orthorhombic lanthanum dititanate (Cmc2₁), mobile electrons / HSE06 with spin–orbit coupling / S (600 K, doping 1e+18 cm⁻³): -667 uV/K / S (600 K, doping 1e+19 cm⁻³): -469 uV/K / S (600 K, doping 1e+20 cm⁻³): -276 uV/K / S (600 K, doping 1e+21 cm⁻³): -118 uV/K
lanthanum gallium oxide (I4/mcm), p-type carriers / r2SCAN with spin–orbit coupling / S (600 K, doping 1e+18 cm⁻³): 786 uV/K / S (600 K, doping 1e+19 cm⁻³): 588 uV/K / S (600 K, doping 1e+20 cm⁻³): 397 uV/K / S (600 K, doping 1e+21 cm⁻³): 235 uV/K
half-Heusler LaPdBi, p-type carriers / HSE06 with spin–orbit coupling / S (600 K, doping 1e+18 cm⁻³): 47 uV/K / S (600 K, doping 1e+19 cm⁻³): 164 uV/K / S (600 K, doping 1e+20 cm⁻³): 102 uV/K
CaYBiSe₄ (P2/m), mobile electrons / HSE06 with spin–orbit coupling / S (600 K, doping 1e+18 cm⁻³): -570 uV/K / S (600 K, doping 1e+19 cm⁻³): -372 uV/K / S (600 K, doping 1e+20 cm⁻³): -182 uV/K / S (600 K, doping 1e+21 cm⁻³): -57 uV/K